PET-MAD-S 1.6 (machine-learned potential) run on ScZr2Cu3Al3 [Amm2] finished: E_form = -0.49 eV per atom
GGA-PBEsol run on strontium magnesium fluoride (SrMgF4) [I41/a] finished: E_form = -3.67 eV per atom
r²SCAN run on SrPtGa2Si [I4mm] finished: E_form = -0.73 eV per atom
RPA@r2SCAN run on NbIr2Co [P4/mmm] (remark: doubtful: it includes the strain energy of another functional's geometry) finished: E_form = -0.47 eV per atom
GGA-PBEsol run on Lu6TaO12 [R-3] finished: E_form = -3.44 eV per atom
HSE06 run on Ba2Na3Se2Te2 [I4/mmm] (remark: doubtful: it includes the strain energy of another functional's geometry) finished: E_form = -1.22 eV per atom
MACE-MPA-0 (machine-learned potential) run on Ta3NbN5 [Cm] finished: E_form = -1.10 eV per atom
rev-vdW-DF2 run on MoZrSnSe6 [P312] finished: E_form = -0.64 eV per atom
r2SCAN+rVV10 run on Sn2Pt3SSe9 [Cm] (remark: doubtful: it includes the strain energy of another functional's geometry) finished: E_form = -0.48 eV per atom
GGA-PBEsol run on Fe5Ni4Si3 [Imm2], Imm2 order with 83% unlike pairs finished: E_form = -0.31 eV per atom
LDA run on Cd2SSe [P4/mmm] finished: E_form = -0.51 eV per atom
optB88-vdW run on Hf3NbSe7Te [P3m1] (remark: doubtful: it includes the strain energy of another functional's geometry) finished: E_form = -1.23 eV per atom
GGA-PBEsol run on Y2Ag2Cd3 [C2/m] finished: E_form = -0.32 eV per atom
r²SCAN run on Mg2Cd2S3Se [P4/mmm] finished: E_form = -1.12 eV per atom
PET-OMat-S (machine-learned potential) run on Ta4Mn [I4/m] finished: E_form = -0.07 eV per atom
GGA-PBEsol run on HfMn2Cu3 [P4/mmm] finished: E_form = 0.15 eV per atom
LDA run on FePtPdNi5 [P4/mmm] finished: E_form = -0.02 eV per atom
RPA@PBEsol run on MgNbNi2 [Fm-3m] (remark: doubtful: it includes the strain energy of another functional's geometry) finished: E_form = -0.14 eV per atom
LDA run on TiNbMo6 [P4/mmm] (remark: doubtful: it includes the strain energy of another functional's geometry) finished: E_form = -0.11 eV per atom
MACE-MPA-0 (machine-learned potential) run on Rh5Ag3 [Pmm2] finished: E_form = 0.27 eV per atom
r2SCAN+D3(BJ) run on Ga4TeSe3 [R3m] finished: E_form = -0.60 eV per atom
GGA-PBEsol run on Si2Ge [P63/mmc] finished: E_form = 0.43 eV per atom
r²SCAN run on CrFe5Tl2 [I4/mmm] (remark: doubtful) finished: E_form = 0.42 eV per atom
r²SCAN run on In6AlN3As4 [R3m] (remark: doubtful: it includes the strain energy of another functional's geometry) finished: E_form = 0.12 eV per atom
r²SCAN run on TiTa2Mo5 [I4/mmm] finished: E_form = -0.14 eV per atom
GGA-PBEsol run on Na3BrI2 [Cc] finished: E_form = -1.41 eV per atom
HSE06 run on W2TiTe6 [P-6m2] (remark: doubtful: it includes the strain energy of another functional's geometry) finished: E_form = -0.31 eV per atom
rMS-RPBEl run on TiNb3C3 [R3m] (remark: doubtful: it includes the strain energy of another functional's geometry) finished: E_form = -0.62 eV per atom
HSE06 run on Cu2Mo2O7 [P-1] finished: E_form = -1.49 eV per atom
LDA run on CrNbO3 [R-3c] (remark: doubtful: it includes the strain energy of another functional's geometry) finished: E_form = -2.13 eV per atom
r2SCAN+D3(BJ) run on Ga2SiSe [I-42d] (remark: doubtful: it includes the strain energy of another functional's geometry) finished: E_form = -0.30 eV per atom
GGA-PBEsol run on Ge2Se5 [C2/m] finished: E_form = -0.09 eV per atom